Compound, Method, Remark, Result
KMgF₃(100) [Pm3̄m] grown on BaS(100) [Fm3̄m], r2SCAN+rVV10, -, work of separation 0.478 J/m²; shortest distance across 2.57 Å; interface dipole 0.0290 eV
Fm-3m Al(111) on F-43m ZnTe(110), r2SCAN+rVV10, -, shortest distance across 2.55 Å; interface dipole -0.286 eV
"MgSiN₂(010) [Pna2₁] grown on AlGaN₂(100) [Pmc2₁] [wurtzite (11-20)], fit 3", r2SCAN+rVV10, -, work of separation 4.66 J/m²; shortest distance across 1.79 Å; interface dipole -0.523 eV
I4/mmm SrO2(001) on F-43m GaAs(100), r2SCAN+rVV10 with HSE06 band edges, -, valence offset (film less substrate) -2.50 eV; conduction offset (film less substrate) 0.898 eV
AgBr(100) [Fm3̄m]/Pb₂ZrTiO₆(110) [I4mm] [perovskite (100)] heterojunction, r2SCAN+rVV10 with HSE06 band edges, -, valence offset (film less substrate) 0.907 eV
Bi(0001) [R3̄m] grown on MoO₃(100) [Pnma], r2SCAN+rVV10, -, shortest distance across 2.93 Å; interface dipole -2.59 eV
Al3Sc(111) on Al-ended LiAlO2(101) (γ-LiAlO2 structure), r2SCAN+rVV10 with HSE06 band edges, -, electron barrier 2.46 eV
ZrSSe/PtTeS van der Waals heterostructure, r2SCAN+rVV10 with HSE06 band edges, this method failed a lab check: barrier for holes, hole barrier from the lower sheet into the upper -0.127 eV
Fm-3m TaN(100) on Fm-3m MgO(100), r2SCAN+rVV10 with HSE06 band edges, this method failed a lab check: a barrier's change between two metals on one substrate, electron barrier 2.71 eV; hole barrier 3.99 eV
W₂C(101) (ζ-Fe2N structure)/Au(001) interface, r2SCAN+rVV10, -, work of separation 3.25 J/m²; work of adhesion (at most twice the metal's surface energy) 2.79 J/m²; contact angle 0 degrees; spacing 1.89 Å
"CaS(100) [Fm3̄m] contacted by Al(100) [Fm3̄m], fit 2", r2SCAN+rVV10 with HSE06 band edges, this method failed a lab check: a barrier's change between two metals on one substrate, electron barrier 1.18 eV; hole barrier 2.21 eV
P63mc ZnO(11-20) on R-3m CdCN2(11-20), r2SCAN+rVV10, -, work of separation 0.857 J/m²; shortest distance across 2.04 Å; interface dipole 1.52 eV